DFT results

Crystal; Space group; Case; measured; Functional; Remark; Result
TeSe11; C2; -; -; PET-OMat-S+D3(BJ) (machine-learned potential); -; ΔHf 0.00 eV atom⁻¹
o-HfO2; Pca2_1, #29; -; HfO2 (phase not stated): band gap 5.68 eV; HSE06@PBE; -; calculated energy band gap 6.23 eV
BaBrI; -; ultrathin sheet; -; HSEsol; doubtful; ionization potential 7.93 eV
β-brass (CuZn); -; (110) surface plane, 12.5 Å film; -; PBEsol; doubtful; electronic density of states near the Fermi level (within about 0.2 eV) 0.333 states/eV per atom
YSiGeTaO8; I-4; -; -; PBEsol; -; "elastic tensor component C33 299.8 GPa; elastic tensor component C44 58.33 GPa; ΔE_mix vs. I-4 YGe2TaO8 and I-4 YSi2TaO8 -1.432 meV/atom; Poisson's ratio (Voigt–Reuss–Hill average) 0.335; polycrystalline longitudinal sound velocity 6.958 km s⁻¹; polycrystalline shear wave velocity 3.465 km s⁻¹"
SbVTe4; Pmn2_1, #31; (100) surface plane, 5.4 Å film; -; PBE; doubtful: it includes the strain energy of another functional's geometry; γ_surf 0.11 J/m2
SnS2; -; selenium-for-sulfur substitution in a sheet, 1 in 24; -; PBEsol; -; "length of lattice vector a 3.651 Å; height difference Δz between the highest and lowest atoms 3.142 Å; ⟨d⟩ from the doped site to its 3 NNs 2.686 Å; relative variation of the area per atom 0.351 %"
In2GaSb3; P3m1, #156; zinc-for-indium substitution (site 1 of 2), 1 in 8; -; PBE; doubtful: the cell isn't fully relaxed; ΔE_sub 0.25 eV
orthorhombic LiGaS2; -; -; band gap 4.15 eV; HSE06@PBE; -; calculated energy band gap 4.07 eV
MoSSe; P-3m1, #164; -; -; LDA; -; calculated minimum direct energy gap 1.612 eV
Pb3Ge8C; Pm; P substituting for Ge (site 7 of 8), 12.5% P; -; r2SCAN; -; electronic density of states near the Fermi level (within about 0.4 eV) 0.315 states/eV per atom
Ag; C2/m, #12; (100) surface plane, 7.3 Å film; -; SCC-DFTB (tight binding); -; electronic density of states near the Fermi level (within about 0.2 eV) 0.396 states/eV per atom